Computed values

Pt<sub>3</sub>SSe<sub>5</sub> in No. 157 / rev-vdW-DF2 / ΔH<sub>f</sub>: -0.39 eV/atom
Fe4Ni2InGa in P-4m2 / MS-B86bl / net spin moment: 1.28 Bohr magnetons per atom
gallium monoxide in No. 92 / GGA-PBEsol / shear modulus (VRH average): 32.93 GPa / Young's modulus (Voigt–Reuss–Hill average): 88.54 GPa / elastic constant C<sub>11</sub>: 103.6 GPa / elastic constant C<sub>12</sub>: 83.60 GPa / elastic constant C<sub>13</sub>: 76.69 GPa
MnAu<sub>9</sub>Co<sub>2</sub> in No. 123 / PET-OMat-S (machine-learned potential) / wavenumber of the lowest-lying optical phonon at the Brillouin zone centre (negative if imaginary): 38.71 1/cm
C<sub>26</sub>H<sub>26</sub>S<sub>2</sub> in No. 2, under 4 GPa pressure / optB88-vdW / electron effective mass m*: 2.16 m_e
Ti<sub>2</sub>Ni<sub>4</sub>AlGa in No. 123 / r²SCAN (remark: doubtful: the k-mesh, or the interpolation on it, may be too coarse) / lattice constant a: 4.066 Å / lattice parameter c: 6.109 Å
NbCoPb in No. 189 / SevenNet-0 (machine-learned potential) / wavenumber of the lowest-lying optical phonon at the Brillouin zone centre (negative if imaginary): -73.62 1/cm
1T-VTe2 in P-3m1, +1.5% biaxial strain in the (0001) plane / rev-vdW-DF2 / strain perpendicular to the (0001) plane: -1.738 %
Ba2CdAuZn4 in Pm, on the lattice of Ca2CdAuZn4 / rMS-RPBEl / computed bandgap: 0.00 eV
C<sub>14</sub>N<sub>2</sub>H<sub>6</sub>SeO in No. 1 / r²SCAN+D4 / ΔH<sub>f</sub>: -0.02 eV/atom
B2 CoFe in Pm-3m / GGA-PBEsol / net spin moment: 2.23 Bohr magnetons per atom; vs experimental value: saturation moment per atom = 2.4 μB (nearly complete atomic order)
La<sub>3</sub>CuN<sub>3</sub> in No. 123 / HSE / elastic constant C<sub>33</sub>: 269.2 GPa / elastic constant C<sub>44</sub>: 51.82 GPa / Hill-averaged Poisson ratio: 0.269 / polycrystalline P-wave velocity: 5.467 km s⁻¹ / speed of sound (shear waves, polycrystal): 3.073 km s⁻¹ / θ<sub>D</sub> from elastic constants: 391.1 K
ZrW<sub>2</sub>MoSe<sub>3</sub>S<sub>5</sub> in No. 6, ε_[100] = +1%, uniaxial / optB88-vdW / DOS near E<sub>F</sub> (about ±0.4 eV): 0.299 states/eV per atom
Mn<sub>6</sub>Cu<sub>2</sub>In in No. 71 / GGA-PBEsol (remark: not the ground state; doubtful) / average volume per atom: 11.7 Å³ per atom
TaW<sub>2</sub>C<sub>2</sub> in No. 166 / MACE-MPA-0 (machine-learned potential) / elastic constant C<sub>44</sub>: 156.6 GPa / Hill-averaged Poisson ratio: 0.315 / polycrystalline P-wave velocity: 5.790 km s⁻¹ / speed of sound (shear waves, polycrystal): 3.008 km s⁻¹ / θ<sub>D</sub> from elastic constants: 438.2 K
Cs<sub>2</sub>PtC<sub>6</sub>N<sub>6</sub> in No. 162 / r²SCAN / shear modulus (VRH average): 2.71 GPa / Young's modulus (Voigt–Reuss–Hill average): 7.58 GPa / elastic constant C<sub>11</sub>: 17.60 GPa / elastic constant C<sub>12</sub>: 14.70 GPa / elastic constant C<sub>13</sub>: 10.93 GPa